Calculated properties

Crystal	System	Functional	Remark	Fermi contact term for ⁶⁹Ga [MHz]	Ga-69 dipolar hyperfine constant A_dip (A∥ = A_iso + 2A_dip) [MHz]
cubic gallium phosphide	phosphorus vacancy next to a silicon-on-gallium substitution, charge -1, spin 1/2, about C1 symmetry, nucleus: Ga with 4 P at 2.36 to 2.37 Å, 3.99 Å from the atom with the most spin	DD-PBE0 on HSE06 geometries	a lower, rearranged state exists; the isotropic part lacks core polarization	126	6.05
wurtzite gallium nitride	phosphorus-on-nitrogen substitution next to an iron-on-gallium substitution, charge -1, spin 2, about Cs symmetry, nucleus: Ga with 4 N at 1.90 to 1.96 Å, 3.27 Å from the atom with the most spin, mean of 2 alike	DFT-HSE06	the isotropic part lacks core polarization	8.12	0.66
monoclinic gallium oxide	zinc-on-gallium substitution next to a silicon-on-gallium substitution, charge +1, spin 1/2, on the Ga site with 4 O at a mean 1.84 Å and the Ga site with 4 O at a mean 1.84 Å, about C1 symmetry, nucleus: Ga with 4 O at 1.82 to 1.87 Å, 3.26 Å from the atom with the most spin	DFT-HSE06	the isotropic part lacks core polarization	-27.1	0.51
zinc-blende gallium arsenide	tellurium-on-arsenic substitution next to antisite gallium on the arsenic sublattice, charge 0, spin 1/2, about Cs symmetry, nucleus: Ga with 4 Ga at 2.38 to 2.56 Å, part of the defect and with the most spin	PBEsol on HSE06 geometries	the isotropic part lacks core polarization	-3.62	58.4